TiMoN in #109, (110)-oriented surface, 4.4 Å thin film by LDA => work function Φ 3.94 eV
Ca2Pd6Si in #166, (0001)-oriented surface, 5.0 Å thin film by HSE06 (remark: doubtful: it includes the strain energy of another functional's geometry) => surface energy 1.04 J/m²
Y2Rh3GaGe4 in #115, Pb substitutional on Ga (Pb_Ga), site fraction 1/4 by PBEsol => D(E) averaged from about 0.4 eV below to about 0.4 eV above E_F 0.466 states/eV per atom
CoPd12In3 in P4/mmm by PBEsol => lattice parameter a 3.932 Å, cell length c 15.68 Å
AgCuF3 in Pnma, (100) surface, 8.3 Å film by r2SCAN (remark: doubtful) => EA 6.03 eV
Be17Zr2 in R-3m, neutral Be vacancy (12-fold site), 38-atom cell, Be-rich by SevenNet-0 (machine-learned potential) => E_f 1.24 eV
Sn3Ge5C2 in #44, P substitutional on Ge (P_Ge) (next to 2 Ge and 2 Sn), site fraction 1/25 by r2SCAN => D(E) averaged from about 0.4 eV below to about 0.4 eV above E_F 0.176 states/eV per atom
HfMn5O6 in #174 by SOGGA11 (remark: not the ground state) => D(E) averaged from about 0.4 eV below to about 0.4 eV above E_F 0.397 states/eV per atom, near-E_F spin polarization -57.37 %, maximum local spin moment 4.463 μB, enthalpy of mixing ΔH_mix from the P-62m end members HfO and MnO -154.8 meV atom⁻¹
PbCl2-type EuCl2, (010)-oriented surface, 4.4 Å thin film by r2SCAN => ionization energy 3.86 eV
Hf3ZnO in #63, (110)-oriented surface, 9.6 Å thin film by PBEsol => D(E) averaged from about 0.2 eV below to about 0.2 eV above E_F 0.896 states/eV per atom
In2PSb in #6, Al substitutional on In (Al_In) (site 4 of 6), site fraction 1/12 by r2SCAN => substitution energy E_sub -0.37 eV
KBr2 in #12, (010)-oriented surface, 4.9 Å thin film by HSE06 => ionization energy 7.09 eV
YGa3Al2 in #164 by r²SCAN+SOC (remark: doubtful: it includes the strain energy of another functional's geometry) => formation energy -0.34 eV/atom
Sr4Mg3Al in #123 by r2SCAN => D(E) averaged from about 0.4 eV below to about 0.4 eV above E_F 0.739 states/eV per atom
InGa4PSb4 in #160 by PET-OMat-S (machine-learned potential) (remark: without LO-TO splitting) => highest optical phonon frequency at Γ 297 1/cm
Hf5In2, (100)-oriented film, thickness ≈ 13 Å, indexed as {211} in the underlying cubic cell, Zr substituted for the outermost Hf by PBEsol => D(E) averaged from about 0.2 eV below to about 0.2 eV above E_F 1.158 states/eV per atom